First-principles data

Ti5NbZn6 [Immm], (001) surface, 17.8 Å film / r2SCAN meta-GGA (remark: doubtful) / workfunction 3.8 eV
ordered Hf0.5Zr1.5N [Amm2] / MACE-MPA-0 (machine-learned potential) / minimum optical phonon frequency ω_min at the Γ point (imaginary modes negative) 31.40 cm-1
Cd2GeAs4 [Pnma], Mn substituting for As (4-fold site), 1 in 16 / optPBE-vdW (remark: doubtful: the moment doesn't fit the electron count, so bands are partly filled on this k-mesh) / total spin magnetic moment of the cell 4.443 Bohr magnetons / maximum local spin moment 3.766 Bohr magnetons
(11-20) SrRhZnIn surface [R3m], 6.6 Å thick film / HSE06 hybrid DFT / calculated band gap 0.0 eV
Ti2AgAl3 [P3m1] / GGA-PBEsol / bulk modulus B 105 GPa
GaAl3BAs5 [Imm2] / rMS-RPBEl (remark: doubtful: it includes the strain energy of another functional's geometry) / enthalpy of formation -0.3 eV per atom
(001) Ag2Al surface [C2/c], 9.2 Å thick film / HSE06 hybrid DFT (remark: doubtful: it includes the strain energy of another functional's geometry) / specific surface energy 0.8 J/m^2
MgLa3Bi5 [P63/mcm], Pb at the Bi position (PbBi) (8-fold site), 1-in-20 replacement / SevenNet-0 (machine-learned potential) / ΔE_sub 0.3 eV
B3N2P [I-4m2], (100) surface, 5.5 Å film / TASK / calculated direct band gap 2.059 eV
AlGaSeSTe [Cc] / mBJ / electron effective mass m* 0.49 m₀
NaAcTe2, (11-20)-cut slab, thickness ≈ 9 Å, indexed as {110} in the underlying cubic cell / HSE06 hybrid DFT / calculated direct band gap 2.419 eV
Mg2CoWO6 [R3] / r2SCAN meta-GGA / maximum local spin moment 2.579 Bohr magnetons
VO2 [Imma] / HSE03 / total spin magnetic moment of the cell 8 Bohr magnetons / maximum local spin moment 0.901 Bohr magnetons
MgCO3 [P321], neutral native C interstitial (C_i), supercell size: 45 atoms, reference: pure elements / HSE06 hybrid DFT (remark: doubtful: it includes the strain energy of another functional's geometry) / defect formation energy 5.3 eV
(11-20) ScCuSe2 surface [P3m1], 3.9 Å thick film / r2SCAN+SOC / electron affinity (EA) 3.8 eV
CoGe [Pnma] / BEEF-vdW / N(E) within ~0.2 eV of E_F 0.775 states/eV per atom